Computed values

compound & symmetry & case & functional & remark & result & measured \\
\hline
CaMg2Cu2 & I4/mmm & Zn substituting for Cu, 1 in 10 & r²SCAN & - & substitutional energy -0.26 eV & - \\
Cd3 Se2 Te1 (0 1 0) & Cc, no. 9 & film 3.8 angstroms in thickness & HSE & - & computed energy band gap 2.54 eV & - \\
intermetallic Zr₃RuRh₂ (101̄0) & P3̄m1, no. 164 & film 4.0 angstroms in thickness & PET-OMAD-S (machine-learned potential) & - & γ_surf 1.86 J/m^2 & - \\
α-copper(II) orthovanadate (0 0 1) & P1̄, no. 2 & film 12.1 angstroms in thickness & r²SCAN & - & electron affinity (EA) 6.13 eV & - \\
lanthanum iron aluminum oxide (La₂FeAlO₆) & I4/m, no. 87 & neutral lanthanum vacancy (VLa), calculated in a cell of 40 atoms & GGA-PBEsol & not the ground state & mean outward relaxation of the nearest neighbours around the defect 0.189 Å; maximum change in position of a host atom 0.273 Å & - \\
Cr4SbSe8 & R-3m & Te substituting for Se (3-fold site), 1 in 16 & HSE & - & cell spin magnetic moment 22.48 μ_B; maximum local spin moment 3.214 μ_B & - \\
β-diniobium carbide (112̄0) & - & film 5.4 angstroms in thickness & GGA-PBEsol & - & E_vac − E_F 3.46 eV & - \\
CaSe (calcium selenide) & P6₃/mmc, no. 194 & - & MS1 & - & computed energy band gap 3.13 eV & CaSe (NaCl type, Fm-3m): band gap = 3.85 eV (single crystal, 2 K, indirect, X conduction band to Gamma valence band) \\